DFT results

Task: estimate the r2SCAN result for O$_6$SrTa$_2$ (Pnma) (at 600 K).
Answer: κ$_{lat}$ (a axis) 2.1 W/(m·K), phonon thermal conductivity along b 4.4 W/(m·K) and κ$_{lat}$ (c axis) 2.1 W/(m·K)

Q: What does r2SCAN give for Li$_6$N$_4$W (P4$_2$/nmc) (at 600 K)?
A: The κ$_{lat}$ (a axis) is 4.4 W/(m·K), the phonon thermal conductivity along b is 4.4 W/(m·K) and the κ$_{lat}$ (c axis) is 4.5 W/(m·K).

Q: What does r2SCAN give for infinite-layer CaCuO$_2$ (at 600 K)?
A: The lattice thermal conductivity κ$_L$ is 4.9 W/(m·K), the phonon thermal conductivity of the isotopically pure crystal is 5.0 W/(m·K), the lattice thermal conductivity κ$_L$ for 100 nm grains is 4.3 W/(m·K), the lattice thermal diffusivity is 1.5 mm²/s, the isochoric volumetric heat capacity is 3.39 MJ/(m³ K) and the heat-capacity-weighted relative anharmonic linewidth (% of phonon frequency) is 6.8.

Task: estimate the r2SCAN result for B1 InN (at 300 K).
Answer: lattice thermal conductivity κ$_L$ 15 W/(m·K), phonon thermal conductivity of the isotopically pure crystal 15 W/(m·K), lattice thermal conductivity κ$_L$ for 100 nm grains 8.0 W/(m·K), lattice thermal diffusivity 5.3 mm²/s, isochoric volumetric heat capacity 2.76 MJ/(m³ K) and heat-capacity-weighted relative anharmonic linewidth (% of phonon frequency) 4.6
In experiments on InN (wurtzite, P63mc), the thermal conductivity is 1 W/(cm K) (300 K).